With r2SCAN, we obtain for hexagonal BaRh$_3$Zn$_2$ in #191 (ε$_{biax}$ = -3.6% in the (0001) plane, all other strains zero) (remark: doubtful: the average over energy may be far from the value at the Fermi level itself, and can even change the other way) a density of states within about 0.2 eV of the Fermi level of 0.899 states/eV per atom. With PBEsol, we obtain for trigonal Ti$_2$WPt$_3$ in #156 (pressurized to 3 GPa) (remark: doubtful: the average over energy may be far from the value at the Fermi level itself, and can even change the other way) a density of states within about 0.2 eV of the Fermi level of 1.095 states/eV per atom. Calculations on rhombohedral FeSnPb$_2$O$_6$ in #148 (R-3-type order, 100% pairs of dissimilar atoms) with r²SCAN+rVV10 yield a net moment of 0.40 μB per atom. With HSE06, we obtain for tetragonal Hf$_4$MoIr$_3$ in #139 a density of states within about 0.2 eV of the Fermi level of 0.287 states/eV per atom. With r²SCAN+D3(BJ)-ATM, we obtain for orthorhombic GeH$_3$Cl in #36 a calculated smallest direct gap of 5.325 eV. Calculations on monoclinic Ag$_2$MgGeSe$_3$Te in #8 with PET-OMat-S (machine-learned potential) yield a bulk modulus of 42 GPa. With HSE03, we obtain for cubic MgLaYAl in #215 (remark: doubtful: it includes the strain energy of another functional's geometry) an energy relative to the F-43m order of 18.34 meV/atom. With MS1, we obtain for rhombohedral CGa$_4$Cl$_6$O in #160 a hole mass (harmonic mean over directions) of 1.141 m_e. With r²SCAN+rVV10, we obtain for monoclinic AlNbO$_4$ (ε_[010] = +0.8%, uniaxial) (remark: doubtful) a hole mass (harmonic mean over directions) of 2.974 m_e. With r2SCAN, we obtain for monoclinic AgP$_3$O$_8$ in #12 (remark: doubtful) a hole mass (harmonic mean over directions) of 6.437 m_e. With PBEsol+SOC, we obtain for tetragonal Ti$_2$Co$_3$Ni$_2$Al$_3$ in #99 a density of states within about 0.2 eV of the Fermi level of 0.796 states/eV per atom and a largest spin moment on one atom of 0.003 μB. With PBEsol, we obtain for monoclinic GaSbAl$_4$N$_2$P$_4$ in #8 (remark: doubtful) a static permittivity of 18.8. Calculations on cubic Zr$_2$Pt$_6$B in #225 with vdW-DF3-opt1 yield an energy of formation of -0.76 eV per atom. Calculations on C2Cl3N in P21/c (at 1.5 GPa) with B3LYP+SOC yield a calculated smallest direct gap of 6.122 eV. Calculations on cubic Laves phase UAl$_2$ (ε_[001] = +2%, uniaxial) with PBEsol+SOC yield a density of states within about 0.2 eV of the Fermi level of 1.850 states/eV per atom, a largest spin moment on one atom of 1.794 μB and a largest orbital moment on one atom, in size of 1.645 μB. Calculations on TaNb2VO10 in Cm (at 6 GPa) with PBEsol yield a mean electron mass of 0.74 electron masses. With HSEsol, we obtain for HfCo4Ge3 in I4/mmm (remark: doubtful: it relaxed to a cell whose proportions differ from the given one's by over 8%) an elastic constant C44 of -182.2 GPa and a largest spin moment on one atom of 1.215 μB. With SCAN+rVV10, we obtain for orthorhombic BaPdPt$_2$O$_6$ in #65 a density of states within about 0.2 eV of the Fermi level of 0.149 states/eV per atom. Calculations on trigonal Nb$_6$C$_5$N in #162 with PBEsol yield an energy of formation of -0.69 eV per atom. Calculations on Ni10SnSiSe4 in Cmmm with rev-vdW-DF2 yield a density of states within about 0.4 eV of the Fermi level of 0.614 states/eV per atom. Calculations on monoclinic HfSn$_4$S$_8$Se$_2$ in #12 with BEEF-vdW (remark: doubtful: it includes the strain energy of another functional's geometry) yield an energy of formation of -0.60 eV per atom. Calculations on tetragonal La$_5$Cu$_4$Al in #123 with PBEsol (remark: without LO-TO splitting) yield a top optical phonon of 218 cm⁻¹. Calculations on Pd2CuSn in Pmma with r2SCAN yield a volume of 15.4 Å³ per atom. Calculations on tetragonal USb$_2$ in #129 with PBEsol yield an energy of formation of -0.20 eV per atom. When it is measured, the formation enthalpy is -176 kJ/mol, or -0.608 eV/atom (298 K).